HSE06, on the structure from r2SCAN+rVV10 run on rhombohedral Li₃Ti₄PdPt₃In₃Sn in R3m, #160 finished: optical dielectric constant ε∞ calculated with HSE06 = 19.43
HSE06, on the structure from r2SCAN+rVV10 run on hexagonal BiSb (bismuth antimonide) in P6₃mc, #186 finished: optical dielectric constant ε∞ calculated with HSE06 = 10.84
HSE06, on the structure from r2SCAN run on monoclinic Ti₆Sn₇O₂₆ (titanium tin oxide) in C2/c, #15 finished: optical dielectric constant ε∞ calculated with HSE06 = 4.61
HSE06, on the structure from r2SCAN+rVV10 run on CaBi2Te4 in R-3m finished: optical dielectric constant ε∞ calculated with HSE06 = 13.54
HSE06, on the structure from r2SCAN run on triclinic K₃TaNb₂(BO₃)₆ in P1̄, #2 finished: optical dielectric constant ε∞ calculated with HSE06 = 3.15
HSE06, on the structure from r2SCAN run on orthorhombic KGa₂(N₃)N₂ in Cmc2₁, #36 finished: optical dielectric constant ε∞ calculated with HSE06 = 3.64
HSE06, on the structure from r2SCAN+D4 run on rhombohedral PoS₂ in R3̄m, #166 finished: optical dielectric constant ε∞ calculated with HSE06 = 11.24
HSE06, on the structure from r2SCANh run on chalcopyrite ZnSiSb₂ finished: optical dielectric constant ε∞ calculated with HSE06 = 12.88